DFT results

Crystal & Space group & Case & Method & Magnetic moment [μB per atom] \\
\hline
Al1 Co1 Nb1 Ni1 & F-43m, no. 216 & -1% biaxial strain in the (001) plane & PBEsol & 0.18 \\
Co1 Cu3 Pt2 & Pmmm, no. 47 & +1% biaxial strain in the (001) plane & LDA & 0.38 \\